Calculated properties

DD-RSH-CAM, as a correction to r²SCAN run on Gd2S3-type scandium(III) oxide (100) (space group Pnma, No. 62) finished: ionization energy (IE) calculated with the DD-RSH-CAM hybrid functional = 8.31 eV, DD-RSH-CAM electron affinity = 3.41 eV
DD-RSH-CAM, as a correction to r²SCAN run on beryllium telluride (110) (space group F-43m, No. 216) finished: ionization energy (IE) calculated with the DD-RSH-CAM hybrid functional = 5.79 eV, DD-RSH-CAM electron affinity = 2.85 eV